{"formula": "CuHfTaTe5", "sg": "C2/m", "xc": "r2SCAN+rVV10", "magnetic moment [Bohr magnetons per atom]": 0.00}
{"formula": "Hf3 O7", "sg": "C2/m, #12", "xc": "r2SCAN+rVV10", "remark": "the magnetic order is undecided", "magnetic moment [Bohr magnetons per atom]": 0.03}
{"formula": "ordered In1.5Ga0.5O3", "sg": "Ia-3, #206", "xc": "DFT (r2SCAN)", "magnetic moment [Bohr magnetons per atom]": 0.00}
{"formula": "Co1 F6 Mn1", "sg": "P2/c, #13", "xc": "r2SCAN+U", "magnetic moment [Bohr magnetons per atom]": 0.00}
{"formula": "Hf1 O5 Y2", "sg": "C2/m, #12", "xc": "DFT (r2SCAN)", "magnetic moment [Bohr magnetons per atom]": 0.00}
{"formula": "La2MgGeO6", "sg": "Cc", "xc": "DFT (r2SCAN)", "magnetic moment [Bohr magnetons per atom]": 0.00}
{"formula": "F1 Ir2 O3", "sg": "Amm2, #38", "xc": "DFT (r2SCAN)", "magnetic moment [Bohr magnetons per atom]": 0.00}
{"formula": "B4 Fe1 Mn2 Ni1", "sg": "Pmma, #51", "xc": "DFT (r2SCAN)", "remark": "the magnetic order is undecided", "magnetic moment [Bohr magnetons per atom]": 0.85}
{"formula": "Ag4 Ni1 Pa1", "sg": "P21/m, #11", "xc": "DFT (r2SCAN)", "magnetic moment [Bohr magnetons per atom]": 0.00}
{"formula": "Cu1 Fe1 Mn1 O4", "sg": "P4122, #91", "xc": "PBE0", "magnetic moment [Bohr magnetons per atom]": 0.00}
{"formula": "Au1 Ba5 Hf2 O18 Sc1 Sr1 Ti2", "sg": "Imm2, #44", "xc": "DFT (r2SCAN)", "magnetic moment [Bohr magnetons per atom]": 0.00}
{"formula": "Co1 Ni1", "sg": "Fd-3m, #227", "expt.": "Co1 Ni1 (Fm-3m): saturation moment per atom 1.2 μB (extrapolated to 0 K and infinite field, magnetic induction)", "xc": "DFT (r2SCAN)", "magnetic moment [Bohr magnetons per atom]": 1.26}
{"formula": "Hf2 O6 Sn1", "sg": "P42/mnm, #136", "xc": "r2SCAN+rVV10", "magnetic moment [Bohr magnetons per atom]": 0.00}
{"formula": "Mn2 O4 Si1", "sg": "I4/mmm, #139", "xc": "DFT (r2SCAN)", "magnetic moment [Bohr magnetons per atom]": 0.00}
{"formula": "Au2 Mo1 O6", "sg": "P42/mnm, #136", "xc": "DFT (r2SCAN)", "magnetic moment [Bohr magnetons per atom]": 0.00}
{"formula": "In1 O3 Ru1", "sg": "P63, #173", "xc": "DFT (r2SCAN)", "remark": "the magnetic order is undecided", "magnetic moment [Bohr magnetons per atom]": 0.07}
{"formula": "Cu1 F8 Ta1", "sg": "Cmcm, #63", "xc": "r2SCAN+rVV10", "remark": "the magnetic order is undecided", "magnetic moment [Bohr magnetons per atom]": 0.20}
{"formula": "Al2 Cr5 Si1", "sg": "I4/mcm, #140", "xc": "DFT (r2SCAN)", "magnetic moment [Bohr magnetons per atom]": 0.00}
{"formula": "Ni1 Ti2 Zr1", "sg": "Cmcm, #63", "xc": "DFT (r2SCAN)", "magnetic moment [Bohr magnetons per atom]": 0.00}
{"formula": "N4 Si3", "sg": "I-42m, #121", "xc": "DFT (r2SCAN)", "magnetic moment [Bohr magnetons per atom]": 0.00}
{"formula": "N3 Na1 Ti1 V1", "sg": "Pc, #7", "xc": "DFT (r2SCAN)", "magnetic moment [Bohr magnetons per atom]": 0.00}
{"formula": "Ca1 Cr1 O6 Sr1 Ti1", "sg": "C2/c, #15", "xc": "r2SCAN+U", "magnetic moment [Bohr magnetons per atom]": 0.20}
{"formula": "Fe1 Ge1 Ru1", "sg": "Pnma, #62", "xc": "DFT (r2SCAN)", "magnetic moment [Bohr magnetons per atom]": 1.08}
{"formula": "ScIrSbTe5", "sg": "P1", "xc": "r2SCAN+rVV10", "magnetic moment [Bohr magnetons per atom]": 0.00}